Simulation summary

DFT-LDA gives V2MoW (space group Pmmm, orthorhombic) (remark: doubtful: it includes the strain energy of another functional's geometry) an energy of mixing ΔE_mix (reference states: VMo and VW, both in space group Cmmm) of -0.158 meV per atom.